compound & symmetry & case & method & remark & log₁₀ K$_{pair}$ at 100 °C (dilute-limit equilibrium ratio of pair concentration to the product of isolated-solute concentrations, all per host atom) & log₁₀ K$_{pair}$ at 400 °C (dilute-limit equilibrium ratio of pair concentration to the product of isolated-solute concentrations, all per host atom) \\
\hline
Ru & P63/mmc & Cu-B pair (Cu on Ru's site and interstitial B), 96-site supercell & r2SCAN & not checked against measurements; only an order of magnitude, with no vibrational entropy & 4.0 & 2.6 \\
Mo & No. 229 & Cu_Mo + H_i defect complex, supercell, N$_{sites}$ = 108 & r2SCAN & not checked against measurements; only an order of magnitude, with no vibrational entropy & 6.1 & 3.6 \\